Q: What does DFT-PBEsol give for the (10-10) surface of CaNi2 in P63/mmc (4.3 Å film)?
A: The ⟨dNN⟩ is 2.508 Å, the extent of the slab's atomic coordinates along the surface normal is 3.317 Å and the closest atom–atom distance is 2.257 Å.